First-principles data

We ran ensemble Monte Carlo (on r2SCAN's valleys corrected by HSE06) on MgCdGe₂P₄ [No. 82] and found that its drop in electron drift velocity from its peak to its value at twice the peak field is 7 %, its peak drift velocity vp of electrons is 0.686 10⁷ cm/s, its applied field needed to bring electrons to 90% of their highest drift velocity is 62 kV/cm, its electron drift mobility in the field direction from Monte Carlo simulation is 250 cm²/Vs, its average electron energy at 100 kV/cm is 0.095 eV and its mean electron velocity over the first 50 nm of travel (E = 100 kV/cm) is 0.69 10⁷ cm/s.
We ran ensemble Monte Carlo (on r2SCAN's valleys corrected by HSE06) on ZnSc₂O₄ spinel and found that its drop in electron drift velocity from its peak to its value at twice the peak field is 33 %, its peak drift velocity vp of electrons is 1.72 10⁷ cm/s, its applied field needed to bring electrons to 90% of their highest drift velocity is 450 kV/cm, its electron drift mobility in the field direction from Monte Carlo simulation is 180 cm²/Vs, its electric field at peak electron drift velocity is 650 kV/cm and its average electron energy at 300 kV/cm is 0.079 eV.
We ran ensemble Monte Carlo (on r2SCAN's valleys corrected by HSE06) on Mg2CdZn2Se5 [Imm2] and found that its drop in electron drift velocity from its peak to its value at twice the peak field is 33 %, its peak drift velocity vp of electrons is 1.84 10⁷ cm/s, its applied field needed to bring electrons to 90% of their highest drift velocity is 37 kV/cm, its electron drift mobility in the field direction from Monte Carlo simulation is 600 cm²/Vs, its electric field at peak electron drift velocity is 49 kV/cm and its average electron energy at 100 kV/cm is 0.996 eV.
When Li₂SnN₂ [No. 164] is calculated with ensemble Monte Carlo (on r2SCAN's valleys corrected by HSE06), the drop in electron drift velocity from its peak to its value at twice the peak field is 30 %, the peak drift velocity vp of electrons is 2.45 10⁷ cm/s, the applied field needed to bring electrons to 90% of their highest drift velocity is 190 kV/cm, the electron drift mobility in the field direction from Monte Carlo simulation is 600 cm²/Vs, the electric field at peak electron drift velocity is 280 kV/cm and the average electron energy at 100 kV/cm is 0.074 eV.
When chalcopyrite CuBSe2 [I-42d] is calculated with ensemble Monte Carlo (on r2SCAN's valleys corrected by HSE06), the drop in electron drift velocity from its peak to its value at twice the peak field is 11 %, the peak drift velocity vp of electrons is 1.12 10⁷ cm/s, the applied field needed to bring electrons to 90% of their highest drift velocity is 21 kV/cm, the electron drift mobility in the field direction from Monte Carlo simulation is 860 cm²/Vs, the average electron energy at 100 kV/cm is 0.273 eV and the mean electron velocity over the first 50 nm of travel (E = 100 kV/cm) is 1.40 10⁷ cm/s.
We ran ensemble Monte Carlo (on r2SCAN's valleys corrected by HSE06) on AgCdAlTe3 [Cm] and found that its drop in electron drift velocity from its peak to its value at twice the peak field is 20 %, its peak drift velocity vp of electrons is 1.34 10⁷ cm/s, its applied field needed to bring electrons to 90% of their highest drift velocity is 11 kV/cm, its electron drift mobility in the field direction from Monte Carlo simulation is 1400 cm²/Vs, its electric field at peak electron drift velocity is 15 kV/cm and its average electron energy at 20 kV/cm is 0.209 eV.
When CdZn₂Se₃ [No. 9] is calculated with ensemble Monte Carlo (on r2SCAN's valleys corrected by HSE06), the drop in electron drift velocity from its peak to its value at twice the peak field is 35 %, the peak drift velocity vp of electrons is 1.86 10⁷ cm/s, the applied field needed to bring electrons to 90% of their highest drift velocity is 21 kV/cm, the electron drift mobility in the field direction from Monte Carlo simulation is 940 cm²/Vs, the electric field at peak electron drift velocity is 26 kV/cm and the average electron energy at 100 kV/cm is 1.367 eV.
We ran ensemble Monte Carlo (on r2SCAN's valleys corrected by HSE06) on Na3AlP2 [Ibam] (remark: with couplings borrowed from higher states) and found that its drop in electron drift velocity from its peak to its value at twice the peak field is 18 %, its peak drift velocity vp of electrons is 0.95 10⁷ cm/s, its applied field needed to bring electrons to 90% of their highest drift velocity is 190 kV/cm, its electron drift mobility in the field direction from Monte Carlo simulation is 59 cm²/Vs, its average electron energy at 100 kV/cm is 0.056 eV and its mean electron velocity over the first 50 nm of travel (E = 100 kV/cm) is 0.52 10⁷ cm/s.
When Zn2Sn2As3P [C2] is calculated with ensemble Monte Carlo (on r2SCAN's valleys corrected by HSE06), the drop in electron drift velocity from its peak to its value at twice the peak field is 33 %, the peak drift velocity vp of electrons is 2.27 10⁷ cm/s, the applied field needed to bring electrons to 90% of their highest drift velocity is 2.4 kV/cm, the electron drift mobility in the field direction from Monte Carlo simulation is 13000 cm²/Vs, the electric field at peak electron drift velocity is 3.3 kV/cm and the average electron energy at 100 kV/cm is 0.729 eV.
When wurtz-stannite Cu₂CdSiS₄ is calculated with ensemble Monte Carlo (on r2SCAN's valleys corrected by HSE06), the drop in electron drift velocity from its peak to its value at twice the peak field is 26 %, the peak drift velocity vp of electrons is 1.64 10⁷ cm/s, the applied field needed to bring electrons to 90% of their highest drift velocity is 42 kV/cm, the electron drift mobility in the field direction from Monte Carlo simulation is 480 cm²/Vs, the electric field at peak electron drift velocity is 56 kV/cm and the average electron energy at 100 kV/cm is 0.553 eV.
We ran ensemble Monte Carlo (on r2SCAN's valleys corrected by HSE06) on AuIn₃O₆ [No. 2] and found that its drop in electron drift velocity from its peak to its value at twice the peak field is 46 %, its peak drift velocity vp of electrons is 1.97 10⁷ cm/s, its applied field needed to bring electrons to 90% of their highest drift velocity is 120 kV/cm, its electron drift mobility in the field direction from Monte Carlo simulation is 300 cm²/Vs, its electric field at peak electron drift velocity is 160 kV/cm and its average electron energy at 300 kV/cm is 0.588 eV.
We ran ensemble Monte Carlo (on r2SCAN's valleys corrected by HSE06) on Zn₂SiS₄ [No. 121] and found that its drop in electron drift velocity from its peak to its value at twice the peak field is 30 %, its peak drift velocity vp of electrons is 1.42 10⁷ cm/s, its applied field needed to bring electrons to 90% of their highest drift velocity is 81 kV/cm, its electron drift mobility in the field direction from Monte Carlo simulation is 230 cm²/Vs, its electric field at peak electron drift velocity is 110 kV/cm and its average electron energy at 100 kV/cm is 0.152 eV.